First-principles data

r2SCAN meta-GGA run on CsMgAsO4·6H2O (space group F-43m, #216) finished: largest electrons' part of the Pockels coefficient = 0.76 pm/V, refractive index = 1.517
r²SCAN+U and HSE06 run on maricite-type NaNiPO4 finished: highest polar longitudinal frequency = 1165 cm-1
r²SCAN+rVV10 run on CsLuSe2 (space group R-3m, #166), for T = 600 K finished: lattice thermal conductivity = 1.4 W/(m K), isotopically pure lattice thermal conductivity = 1.4 W/(m K), lattice thermal conductivity in 100 nm grains = 1.1 W/(m K), lattice thermal diffusivity = 1.0 mm²/s, isochoric heat capacity = 1.34 MJ/(m³ K), heat capacity weighted anharmonic linewidth percent of frequency = 3.2
r2SCAN meta-GGA run on AlSbO4 (space group I41md) finished: nearest neighbours (Al–O) = 1.90 Å, nearest neighbours (Sb–O) = 1.95 Å
r2SCAN meta-GGA run on Rb2BiWO4(PO4) (space group Ibca, #73) finished: electronic permittivity = 3.01, ionic permittivity = 9.73, refractive index = 1.73, birefringence = 0.062, reflectance below the gap = 0.072, electronic polarisability = 21.8 Å³ per formula unit
r²SCAN with spin–orbit coupling run on As2S5 (space group Fdd2, #43), holes finished: highest power factor over relaxation time (300 K) = 11 ×10¹⁰ W/(m K² s), highest power factor over relaxation time (600 K) = 20 ×10¹⁰ W/(m K² s), highest power factor over relaxation time (900 K) = 22 ×10¹⁰ W/(m K² s)
r²SCAN+U and HSE06 run on CaAgFeF6 (space group P4_2nm, #102) finished: largest shear thickness coupling k2 = 0.3 %, largest clamped film e31f = 0.11 C/m², largest harvesting figure = 0.21 GPa
r²SCAN and r²SCAN+rVV10 run on Sm3Au3Sb4 (space group I-43d, #220) finished: static dielectric constant = 29
r2SCAN meta-GGA run on alpha-Li3BO3, for T = 300 K finished: frequency below which heat is carried (50%) = 86 cm-1, frequency below which heat is carried (90%) = 219 cm-1
r2SCAN meta-GGA run on MgZn2Se3 (space group Cc, #9) (remark: signs depend on the cell's orientation) finished: piezoelectric strain coefficient (d11) = 1.2 pC/N, piezoelectric strain coefficient (d12) = -1.3 pC/N, piezoelectric strain coefficient (d13) = 0.0 pC/N, piezoelectric strain coefficient (d15) = 1.1 pC/N, piezoelectric strain coefficient (d24) = 1.2 pC/N, piezoelectric strain coefficient (d26) = -2.2 pC/N
r2SCAN meta-GGA run on BaBOF3 (space group P2_1/c, #14), for T = 300 K finished: median free path (heat carriers) = 4.2 nm, median speed (heat carriers) = 2.2 km/s, median lifetime (heat carriers) = 2.6 ps
r²SCAN with spin–orbit coupling run on NZP-type SrTi4(PO4)6, holes (remark: The holes are so heavy that they may hop rather than move in bands, which the calculation assumes) finished: Seebeck coefficient at 600 K (doping 1e+18 per cm³) = 815 μV/K, Seebeck coefficient at 600 K (doping 1e+19 per cm³) = 616 μV/K, Seebeck coefficient at 600 K (doping 1e+20 per cm³) = 418 μV/K, Seebeck coefficient at 600 K (doping 1e+21 per cm³) = 216 μV/K
r2SCAN meta-GGA run on NaGaSiO4 (space group P6_3, #173) finished: electron Frohlich coupling = 2.67, electron polaron binding = 156 meV, electron polaron mass = 0.78 m_e, hole Frohlich coupling = 14.4, mean longitudinal polar phonon = 56 meV
r²SCAN+U+rVV10 run on LiCrBr4 (space group P2/m), at 300 K finished: frequency below which heat is carried (50%) = 48 cm-1, frequency below which heat is carried (90%) = 114 cm-1
r2SCAN meta-GGA run on RbLi(BH4)2 (space group Cmc2_1, #36) finished: energy above hull = 9 meV/atom, cohesive energy = 3.19 eV/atom, density = 1.62 g/cm³
r2SCAN meta-GGA run on W2C (space group P-31m) finished: mean linear thermal expansion (100 K) = 3.6 ppm/K, mean linear thermal expansion (200 K) = 4.8 ppm/K, mean linear thermal expansion (300 K) = 5.5 ppm/K, mean linear thermal expansion (400 K) = 5.9 ppm/K, mean linear thermal expansion (500 K) = 6.1 ppm/K, mean linear thermal expansion (700 K) = 6.4 ppm/K; vs lab value: W2C (phase not stated): linear thermal expansion coefficient 3.84 10⁻⁶/K (273 to 1473 K)
r²SCAN+rVV10 run on Cs2Rb2ZnAs2 (space group R-3m, #166) finished: rms displacement along one axis at 298 K (Cs) = 0.184 Å, rms displacement along one axis at 298 K (Rb) = 0.204 Å, rms displacement along one axis at 298 K (Zn) = 0.156 Å, rms displacement along one axis at 298 K (As) = 0.175 Å
r²SCAN and HSE06 run on ZnRuTaO6 (space group P4_2nm, #102) finished: strongest infrared line = 530 cm-1, strongest infrared line's intensity = 5352 km/mol, total infrared intensity = 16803 km/mol, highest polar longitudinal frequency = 848 cm-1
r²SCAN+U run on SrMn2(P2O7)2 (space group P-1, #2) finished: rms displacement at 298 K (P, a) = 0.071 Å, rms displacement at 298 K (P, b) = 0.073 Å, rms displacement at 298 K (P, c) = 0.076 Å, rms displacement at 298 K (O, a) = 0.099 Å, rms displacement at 298 K (O, b) = 0.103 Å, rms displacement at 298 K (O, c) = 0.101 Å
r2SCAN meta-GGA run on BaLaF5 (space group C2/c) (remark: has imaginary modes) finished: most imaginary phonon frequency = -17 cm-1, highest phonon frequency = 454 cm-1, highest longitudinal phonon frequency at gamma = 454 cm-1
r²SCAN with spin–orbit coupling run on rock-salt LaN (space group Fm-3m), electrons (remark: The undoped crystal's own electrons and holes change the coefficient by 10 μV/K or more up to 10¹⁹ per cm³ at 300 K, up to 10²⁰ at 600 K and up to 10²⁰ at 900 K, and the second set's often at heavier doping and lower temperature too. Those values hang on the gap, and on giving electrons and holes the same relaxation time. r2SCAN usually makes a gap too narrow. HSE06 gives these bands a gap of 0.65 eV) finished: Seebeck coefficient at 600 K (doping 1e+18 per cm³) = -82 μV/K, Seebeck coefficient at 600 K (doping 1e+19 per cm³) = -115 μV/K, Seebeck coefficient at 600 K (doping 1e+20 per cm³) = -151 μV/K, Seebeck coefficient at 600 K (doping 1e+21 per cm³) = -54 μV/K
r2SCAN meta-GGA run on MoAl12 (space group Im-3, #204), for T = 300 K finished: cubic forces at classical thermal displacements percent of harmonic = 18, four phonon percent of heat carrying phonons scattering = 7, tunnelling percent of conductivity = 9
r²SCAN with spin–orbit coupling run on ScSb3Te6 (space group R-3m, #166), electrons (remark: The undoped crystal's own electrons and holes change the coefficient by 10 μV/K or more up to 10¹⁸ per cm³ at 600 K and up to 10¹⁹ at 900 K, and the second set's often at heavier doping and lower temperature too. Those values hang on the gap, and on giving electrons and holes the same relaxation time. r2SCAN usually makes a gap too narrow. HSE06 gives these bands a gap of 0.87 eV) finished: Seebeck coefficient at 300 K (doping 1e+18 per cm³) = -524 μV/K, Seebeck coefficient at 300 K (doping 1e+19 per cm³) = -327 μV/K, Seebeck coefficient at 300 K (doping 1e+20 per cm³) = -142 μV/K, Seebeck coefficient at 300 K (doping 1e+21 per cm³) = -44 μV/K
r²SCAN+U run on Ca2ZrMoO6 (space group P21/c) finished: rms displacement along one axis at 0 K (Ca) = 0.049 Å, rms displacement along one axis at 0 K (Zr) = 0.032 Å, rms displacement along one axis at 0 K (Mo) = 0.030 Å, rms displacement along one axis at 0 K (O) = 0.057 Å
r2SCAN meta-GGA run on EuZnAsF (space group P4/nmm), at 300 K finished: lattice thermal conductivity within one 100 nm grain (a) = 3.2 W/(m K), lattice thermal conductivity within one 100 nm grain (b) = 3.2 W/(m K), lattice thermal conductivity within one 100 nm grain (c) = 1.8 W/(m K)
r2SCAN meta-GGA run on La(CN2)F (space group P2_1/m, #11) finished: rms displacement along one axis at 298 K (La) = 0.078 Å, rms displacement along one axis at 298 K (C) = 0.089 Å, rms displacement along one axis at 298 K (N) = 0.105 Å, rms displacement along one axis at 298 K (F) = 0.102 Å
r2SCAN meta-GGA run on La2W3O12 (space group C2/c, #15), for T = 600 K finished: median free path (heat carriers) = 6.7 nm, median speed (heat carriers) = 1.9 km/s, median lifetime (heat carriers) = 3.2 ps
r2SCAN meta-GGA run on K2PbO3 (space group Cmc2_1, #36) (remark: signs depend on the cell's orientation) finished: piezoelectric strain coefficient (d15) = 28.9 pC/N, piezoelectric strain coefficient (d24) = -13.3 pC/N, piezoelectric strain coefficient (d31) = 11.1 pC/N, piezoelectric strain coefficient (d32) = -18.4 pC/N, piezoelectric strain coefficient (d33) = 5.3 pC/N
r2SCAN meta-GGA run on Ba3Mn2S7 (space group I4/mmm, #139) finished: rms displacement at 298 K (Ba, c) = 0.101 Å, rms displacement at 298 K (Ba, perpendicular to c) = 0.113 Å, rms displacement at 298 K (Mn, c) = 0.103 Å, rms displacement at 298 K (Mn, perpendicular to c) = 0.092 Å, rms displacement at 298 K (S, c) = 0.120 Å, rms displacement at 298 K (S, perpendicular to c) = 0.117 Å
r2SCAN meta-GGA run on BaInO3 (space group Pm-3m, #221) finished: strongest Raman line efficiency = 0 ×10⁻⁹ per cm per sr, total Raman efficiency = 0 ×10⁻⁹ per cm per sr
r²SCAN+rVV10 run on cubic Na3Sb finished: vibrational free energy (50 K) = 21 meV/atom, vibrational free energy (100 K) = 15 meV/atom, vibrational free energy (200 K) = -12 meV/atom, vibrational free energy (298 K) = -50 meV/atom, vibrational free energy (600 K) = -211 meV/atom, vibrational free energy (1000 K) = -484 meV/atom
r²SCAN+rVV10 run on KFeSe2 (space group C2/c, #15), for T = 300 K finished: cubic forces at classical thermal displacements percent of harmonic = 23, four phonon percent of heat carrying phonons scattering = 18, tunnelling percent of conductivity = 9